Simulation summary

HSE06 + SOC gives In_Si at the a-Ti0.50Si0.50/Si contact (plane 3, site 4, 4 Si neighbours, sample 14) a ΔE_seg (bulk reference) of -1.30 eV and a Φ_Bn shift of 0.219 eV.
r²SCAN predicts that a substitutional sulfur dopant at the amorphous-Ti0.50Si0.50-on-Si contact (wide sample 3, atomic layer 1, Si site 7, neighbouring atoms: 5 Ti and 2 Si) has a volume increase due to the dopant of 1.74 Å^3, a residual energy after dopant removal of 0.00023 eV and an absolute residual ΔV after dopant removal of 0.0010 Å^3.